First-principles data

- V2ZnSi3 (C2): DFT (r2SCAN) largest local moment 0.65 Bohr magnetons, magnetization 0.01 T, modulus of the electron spin polarization P(EF) 3 %
- Mn3Ge7 (Im-3m, #229): DFT (r2SCAN) largest local moment 2.13 Bohr magnetons, magnetization 0.00 T, modulus of the electron spin polarization P(EF) 0.00 %, FM stabilisation energy against the most favourable competing order -66 meV per magnetic atom